1. tetragonal PdHf<sub>2</sub>H<sub>2</sub> in I4/mmm, tetragonal, neutral hafnium vacancy defect (VHf), 25-atom simulation cell: DFT-r2SCAN mean density of states in a window of roughly ±0.4 eV centred on E<sub>F</sub> 0.491 states/eV per atom
2. HfNbNiSi2 in C2/m, (010) surface, 3.8 Å film: DFT-HSE06 E<sub>vac</sub> − E<sub>F</sub> 4.28 eV
3. Na2TcI6 in R-3, sheet, 2 layers: rVV10 mean density of states in a window of roughly ±0.2 eV centred on E<sub>F</sub> 1.163 states/eV per atom
4. CsNa2H2F in Immm, neutral F vacancy, 30-atom cell: r2SCANh calculated largest energy gap near the Fermi level 1.907 eV, calculated energy gap between occupied and unoccupied states 1.193 eV, cell spin magnetic moment 1 Bohr magnetons, largest on-site spin moment 0.024 Bohr magnetons